Computed values

| crystal | space group | theory | total energy with respect to the Fddd structure [meV per atom] |
|---|---|---|---|
| Si2Ti | Fm-3m | PET-OMAD-S (machine-learned potential) | 677.8 |